First-principles data

| Formula | Space group | Theory | Remark | Result |
|---|---|---|---|---|
| I4/mmm HfH2(101) on Fm-3m Ar(111), fit 4 | - | r²SCAN+rVV10 with HSE06 band edges | this method failed a lab check: a barrier's change between two metals on one substrate | electron Schottky barrier 3.01 eV; hole Schottky barrier 7.41 eV |
| F-43m SiGe(110) on Pnma CaTiO3(100), fit 2 | - | r²SCAN+rVV10 | - | work per unit area to separate the interface into two free surfaces 1.76 J/m^2; shortest interatomic distance across the interface 1.72 angstrom; interface dipole (ID) 1.36 eV |
| rhombohedral RbTbSe2(0001) grown on InSe(0001) [P6_3/mmc] | - | r²SCAN+rVV10 | - | work per unit area to separate the interface into two free surfaces 0.305 J/m^2; shortest interatomic distance across the interface 3.69 angstrom; interface dipole (ID) -2.85 eV |
| tetragonal CuAl2(211) grown on monoclinic Y2GeO5(20-1) | - | r²SCAN+rVV10 | this method failed a lab check: work of separation | work per unit area to separate the interface into two free surfaces 1.19 J/m^2 |
| Cd(0001)/monolayer WSe2 contact | - | r²SCAN+rVV10 with HSE06 band edges | this method failed a lab check: a barrier's change between two contacts, against spectra | electron Schottky barrier 0.477 eV; hole Schottky barrier 1.27 eV |
| I-42d ZnSnP2(100) on P4mm PbTiO3(100) | - | r²SCAN+rVV10 | - | work per unit area to separate the interface into two free surfaces 0.420 J/m^2; shortest interatomic distance across the interface 2.71 angstrom; interface dipole (ID) -0.634 eV |
| Hf5N2 | C2/c | r²SCAN | - | density 13.26 g cm⁻³; E_compound − E_competing phases 24 meV/atom; E_coh 7.07 eV per atom; total density of states (TDOS) at EF 0.56 per eV per atom |
| C2/c NdB3O6(10-1) on Fd-3m Ge(100) | - | r²SCAN+rVV10 with HSE06 band edges | 4f levels left out | ΔEv (NdB3O6 relative to Ge) -3.64 eV; ΔEc (NdB3O6 relative to Ge) 3.14 eV |
| P63/mmc Mg(10-10) on Pmmn Cu3Ge(001) | - | r²SCAN+rVV10 | - | work per unit area to separate the interface into two free surfaces 1.88 J/m^2; shortest interatomic distance across the interface 2.57 angstrom; work function of Mg minus that of Cu3Ge -1.02 eV |
| Hf2ZrC3 | No. 164 | r²SCAN | - | total magnetic moment per atom 0.00 Bohr magnetons per atom |
| a-Sc0.7Nb0.3O1.8 on top of GaN | - | r²SCAN with hybrid band edges | a learned potential made the glass; this method failed a lab check: barrier for electrons | conduction-edge offset (Sc0.7Nb0.3O1.8 relative to GaN) 1.22 eV |
| Sr3MgO | Pm-3m | r²SCAN | - | density 3.37 g cm⁻³; E_compound − E_competing phases 70 meV/atom; E_coh 3.14 eV per atom; total density of states (TDOS) at EF 0.72 per eV per atom |